DFT results

PBEsol run on ZrAl2Si (space group I4/mmm, No. 139), (100)-oriented surface, 9.6 Å film finished: WF = 4.47 eV
HSE06 run on BaCu2P2 (space group I4/mmm), (100) surface, 7.9 Å film finished: WF = 3.87 eV
PBEsol run on AgSb3 (space group R-3m), (11-20) surface, 12.6 Å film finished: WF = 4.46 eV
HSE06 run on Cu5Sn (space group Cmmm, No. 65), (100)-oriented surface, 3.8 Å film finished: WF = 4.18 eV
HSE06 run on MnCo2Al3 (space group P4/mmm), (110) surface, 4.0 Å film (remark: doubtful) finished: WF = 4.33 eV
HSE06 run on ScCu2Si (space group Cmcm, No. 63), (001)-oriented surface, 6.3 Å film finished: WF = 3.67 eV
r2SCAN run on Zr4PtCu (space group P4/mmm, No. 123), (110)-oriented surface, 9.3 Å film finished: WF = 3.75 eV
r2SCAN run on Ti2GaGe3, (010) slab, about 11 Å thick (on the ordered crystal's own axes) finished: WF = 4.59 eV
HSE06 run on VPd2Cu (space group P4/mmm, No. 123), (110)-oriented surface, 9.6 Å film finished: WF = 4.47 eV
HSE06 run on La4InGa3 (space group R-3m, No. 166), (11-20)-oriented surface, 8.0 Å film (remark: doubtful: the cell's symmetry or starting geometry may have kept it from a lower structure) finished: WF = 3.28 eV
r2SCAN run on FeGaGe (space group Fddd, No. 70), (010)-oriented surface, 4.3 Å film finished: WF = 4.24 eV
r2SCAN run on LaAuZn2 (space group Cmcm), (001) surface, 10.1 Å film finished: WF = 3.93 eV
SG4 run on Zr2CuGe4 (space group Cmcm), (001) surface, 9.4 Å film finished: WF = 4.18 eV
r2SCAN run on Pd3CuZn (space group Cmcm, No. 63), (001)-oriented surface, 8.1 Å film finished: WF = 4.85 eV
SOGGA run on PrCoGe3 (space group I4mm, No. 107), (100)-oriented surface, 4.2 Å film (remark: doubtful) finished: WF = 4.30 eV
PBEsol run on SrRhZn, (100) slab, about 9 Å thick (on the ordered crystal's own axes), with Co for the outermost Rh finished: WF = 3.15 eV